Simulation summary

Within r2SCAN meta-GGA, IrGa5 [I4/mcm] is found to have a mean Bader charge (Ir) of -1.41 e and a mean Bader charge (Ga) of 0.28 e.
Within r2SCAN meta-GGA, Zr4ZnC2 (zirconium zinc carbide) [Cmcm] is found to have a field gradient Vzz (Zn) of -2.66 ×10²¹ V/m², a field gradient's asymmetry (Zn) of 0.60, a quadrupole coupling size (Zn) of 7.84 MHz, a highest NQR line (Zn) of 2.22 MHz, a field gradient Vzz (C) of 0.31 ×10²¹ V/m² and a field gradient's asymmetry (C) of 0.68.